At the r²SCAN level, a Ga atom (bonded to 4 O; 2.28 Å from the defect) at interstitial H (charge -1; as H on metal; nearest metals Ga at 1.6 Å, Ga at 2.3 Å, In at 2.5 Å, Ga at 3.0 Å and Ga at 3.2 Å) in a-InGaZnO4 (cooling rate 270 K/ps) (remark: such values missed their lab check; a learned potential made the glass; usually not the lowest form at this charge) shows a quadrupole coupling C_Q of ⁷¹Ga of 24.0 MHz and a field-gradient asymmetry η of 0.58.
At the r2SCAN+rVV10 level, the reaction O-H* + RuO4 → O-RuO3(OH)* at a full inhibitor layer of pivalic acid (bound by tBuCOOH + OH* → C5H9O2* + H2O; 2.8 per nm²) on a-SiO2 (4.1 OH/nm²) (cell footprint 1.45 nm²) (remark: not checked against measurements; one patch of a glass that a learned potential made; the slab has a lower form) shows a transition-state energy (relative to the separated reactants) of 0.97 eV, an activation barrier (from the adsorbed state) of 1.55 eV, a shift of the transition-state energy by the inhibitor (inhibited less uninhibited surface, each at its best site) of 0.34 eV and a reaction energy (from the separated reactants to the adsorbed products) of 0.68 eV.
According to r2SCAN+rVV10//rev-vdW-DF2, Al(N(CH3)2)2F/RuAl(100) (Al-terminated) (remark: the same calculation in rev-vdW-DF2 missed its lab check on binding energies) has a harmonic free energy of adsorption at 10 Pa (200 °C) of -2.09 eV, a harmonic free energy of adsorption at 10 Pa (300 °C) of -1.76 eV and a harmonic free energy of adsorption at 10 Pa (400 °C) of -1.44 eV.
According to r²SCAN, Y on Ga's site at the inversion domain boundary of the type IDB* on (10-10) in GaN in P63mc (charge 0) (remark: not checked against measurements) has a segregation energy (on the site nearest the fault plane, negative if bound) of -0.142 eV.
According to RPBE-D3//r2SCAN+rVV10, H2O2 adsorbed on the clean, buckled-dimer Si(100)-p(2×2) surface (coverage 0.85 per nm², reacted: split into 2 × OH (on Si), 1 O-O bond opened) (remark: the same calculation in r2SCAN+rVV10 missed its lab check; other products may be lower) has a reactive adsorption energy from the gas (negative if exothermic) of -6.16 eV.
At the r2SCAN-D4//ωB97X-D3(BJ) level, the gas-phase reaction between IrCl3 and SiH2 yielding the insertion product Ir(SiH2Cl)Cl2 (remark: the same calculation in ωB97M-V missed its lab check on transition metals' reaction enthalpies; strong spin-orbit coupling is left out) shows a reaction enthalpy at 298 K of -424.7 kJ/mol.
According to HSE, a Ga–O defect pair (GaAl–ON) in wurtzite AlN (ground-state configuration in each charge state) (remark: not checked against measurements) has a change in formation energy at a hydrostatic volume change of -1.5% (charge +1, Fermi level at the valence band top) of 27 meV, a change in formation energy at a hydrostatic volume change of +1.5% (charge +1, Fermi level at the valence band top) of -26 meV, a change in formation energy at -2% biaxial strain in the (001) plane (charge +1, Fermi level at the valence band top) of -138 meV, a change in formation energy at +2% biaxial strain in the (001) plane (charge +1, Fermi level at the valence band top) of 133 meV, a change in formation energy at -1% strain under uniaxial stress along [100] in the most favourable orientation (charge +1, Fermi level at the valence band top) of -32 meV and a change in formation energy at +1% strain under uniaxial stress along [100] in the most favourable orientation (charge +1, Fermi level at the valence band top) of 25 meV.
According to r2SCAN+rVV10, the removal of one surface atom as TiCl4(g) on TiN(111), with a full layer of O in the places of the next N, after adsorbing 6.5 Cl per nm² (simulation cell with a 0.93 nm² cross-section parallel to the surface) (remark: not checked against measurements; a rebuilt layer, which a real surface needn't reach; an upper bound) has a removal energy (at the easiest site found, with any ligands taken from the surface) of 1.34 eV.
According to DD-PBE0 on HSE06 geometries, Mo at an interstitial site (Mo(i)) in monoclinic HfO2 in P2_1/c (charge +3, spin 1/2, about C1 symmetry, nucleus: Mo with 7 O at 2.03 to 2.29 Å and 1 Hf at 2.50 Å, part of the defect and with the most spin) has a net spin on the atom (in its Voronoi cell) of 0.701 electrons.
According to CCSD(T)//ωB97X-D3(BJ), the gas-phase dissociative electron attachment e⁻ + Ge2 → Ge⁻ + Ge (parent molecule: digermanium) (remark: not checked against measurements; an atom's spin-orbit lowering may be too small) has a thermochemical threshold energy at 0 K of 1.42 eV.
At the GGA-PBEsol level, tetragonal MoSi2 (remark: not checked against measurements) shows a ballistic conductance per area (across the (001) plane) of 0.144 ×10¹⁵ S/m², a ballistic conductance per area (across the (100) plane) of 0.120 ×10¹⁵ S/m², a ballistic conductance per area (across the (110) plane) of 0.125 ×10¹⁵ S/m², a ballistic conductance per area (across the (101) plane) of 0.144 ×10¹⁵ S/m², a ballistic conductance per area (across the (111) plane) of 0.137 ×10¹⁵ S/m² and a ballistic conductance per area (mean over all planes) of 0.146 ×10¹⁵ S/m².
At the RPBE//rev-vdW-DF2 level, the reaction CH3CHC(O)CHCHCHCH* + O* → CH3CHC(O)CHCHCHC* + OH* on Ir(111) (remark: not checked against measurements) shows a reaction energy (each species adsorbed separately) of 0.21 eV.